First-principles data

cubic ordered ZnTe$_{0.75}$S$_{0.25}$ (P-43m), neutral Te-on-Zn antisite, simulation box of 32 atoms by GGA-PBEsol → mean outward shift of the defect site's first shell of neighbours 0.278 Å, largest shift of a host atom 0.663 Å
Ge3Si3N8 (Pm), neutral Si vacancy (site 2 of 3), 28-atom cell by GGA-PBE → mean outward shift of the defect site's first shell of neighbours 0.114 Å, largest shift of a host atom 0.211 Å
rhombohedral In$_{2}$NAs (R3m), neutral In-on-As antisite, simulation box of 28 atoms by GGA-PBE → mean outward shift of the defect site's first shell of neighbours -0.275 Å, largest shift of a host atom 0.884 Å
In3GaSe4 (Cm), neutral Se vacancy (site 1 of 4), under +1% of biaxial strain in the (10-10) plane, 32-atom cell by rVV10 → mean outward shift of the defect site's first shell of neighbours 0.272 Å, largest shift of a host atom 0.679 Å